## Cs2TaClF6 (#12)
HSE06 results
calculated direct gap Eg^dir: 4.64 eV
calculated fundamental gap including spin–orbit effects: 4.53 eV
calculated Eg^dir (with SOC): 4.53 eV